dissociation of adsorbed HCOOH into adsorbed CHOH and O on CH2CHCH2-precovered Ru(0001) (2.9 CH2CHCH2 per nm²), surface cell area 1.02 nm² by r2SCAN+rVV10//rev-vdW-DF2 (remark: the same calculation in rev-vdW-DF2 missed its lab check on clean surfaces' barriers; any barrier to entering the layer is left out) => apparent activation barrier, referenced to the gas-phase reactant -0.27 eV
SiHCl3* dissociation into SiCl3* and H* on the Si-terminated (112) surface of tetragonal MoSi2 with 6.5 preadsorbed Br atoms per nm², surface cell area 1.24 nm² by r2SCAN+rVV10//rev-vdW-DF2 (remark: the same calculation in rev-vdW-DF2 missed its lab check on clean surfaces' barriers; the layer has a lower arrangement that the search missed; the surface itself rearranges; counts from the reactant's rearranged layer; the top may be too high, as its layer is in a higher form than the reactant's) => apparent activation barrier, referenced to the gas-phase reactant 1.17 eV
conversion of surface-bound NH3 to surface-bound NH2 and one H adatom on Mo(321) with acac preadsorbed at an areal density of 1.8 nm⁻², 1.67 nm² cell, acac: acetylacetonate by r2SCAN+rVV10//rev-vdW-DF2 (remark: the same calculation in rev-vdW-DF2 missed its lab check on clean surfaces' barriers; the layer has a lower arrangement that the search missed; any barrier to entering the layer is left out) => apparent activation barrier, referenced to the gas-phase reactant -0.65 eV
the reaction Rh(acac)(CO)2* → Rh(CO)2* + acac* on Rh(211) precovered with 7.3 CO per nm², 1.78 nm² cell, acac: acetylacetonate by RPBE//rev-vdW-DF2 => apparent activation barrier, referenced to the gas-phase reactant 1.77 eV
the reaction TiCpCl3* → Ti(cyclo[CCHCHCHCH])Cl3* + H* on Al-terminated γ-TiAl(110) precovered with 7.3 CH3 per nm², 1.37 nm² cell by rev-vdW-DF2 (remark: this method missed its lab check on clean surfaces' barriers; the barrier may be too high, as the path starts above the reactants' lowest state; the surface itself rearranges; counts from the reactant's rearranged layer; the top may be too high, as its layer is in a higher form than the reactant's; a lower path, on which other bonds change too, may exist) => apparent activation barrier, referenced to the gas-phase reactant 1.70 eV, transition-state destabilisation relative to the clean surface, both energies referenced to the gas (positive = less stable) 1.58 eV
the reaction Si2Cl6* → 2 SiCl3* on Si-terminated CoSi2(111) precovered with 3.4 acac per nm², 1.49 nm² cell, acac: acetylacetonate by rev-vdW-DF2 (remark: this method missed its lab check on clean surfaces' barriers; the layer has a lower arrangement that the search missed; counts from the reactant's rearranged layer; the top may be too high, as its layer is in a higher form than the reactant's; the barrier may be too low, as DFT didn't follow the whole path) => apparent activation barrier, referenced to the gas-phase reactant 1.04 eV
reaction Ti(N(CH3)2)4* → Ti(N(CH3)2)3* + N(CH3)2* on Si-terminated C54-TiSi2(111) precovered with 13.2 H per nm², surface cell area 1.82 nm² by optB88-vdW//rev-vdW-DF2 (remark: the same calculation in rev-vdW-DF2 missed its lab check on clean surfaces' barriers; the layer has a lower arrangement that the search missed; the surface itself rearranges; counts from the reactant's rearranged layer; the top may be too high, as its layer is in a higher form than the reactant's; the search may have missed a lower arrangement of the layer; may include a further rebuilding of the surface; any barrier to entering the layer is left out) => apparent activation barrier, referenced to the gas-phase reactant -0.18 eV
Ir(acac)3(ads) → Ir(acac)2(ads) + acac(ads) on NH-precovered Ir(211) (5.5 NH/nm²), 1.82 nm² cell, acac: acetylacetonate by RPBE//rev-vdW-DF2 (remark: the layer rearranges into a higher form than its reference, and a lower one may exist; the search may have missed a lower arrangement of the layer; DFT didn't follow the whole path) => apparent activation barrier, referenced to the gas-phase reactant 4.12 eV